Calculated properties

We ran r2SCAN (on a learned potential's structure, mesh ang: 45) on the second form of the Σ = 5 (210) CSL boundary in copper with C inserted at interstitial position 2 and O in place of Cu at the roomy position and found that its E_seg per defect is -0.87 eV and its grain boundary energy is 0.12 J/m2.

When a Σ9(221) grain boundary in Cu with C in hole 3 is calculated with PET-MAD (a learned potential, grain ang: 18, relaxed ang: 12), the E_seg per defect is -0.3 eV and the grain boundary expansion is 0.390 Å.

When a Σ3(111) grain boundary in W with a vacancy at the compressed site (2-fold supercell) is calculated with PET-MAD (a learned potential), the E_seg per defect is -2.33 eV and the grain boundary expansion is 0.352 Å.

We ran r2SCAN meta-GGA on the Cu Σ27(115) GB with O segregated to the large-volume substitutional site in the 3× supercell and found that its E_seg per defect is -0.0500 eV, its grain boundary energy is 0.79 J/m2, its grain boundary expansion is 0.562 Å and its specific grain boundary resistance is 0.379 fΩ m².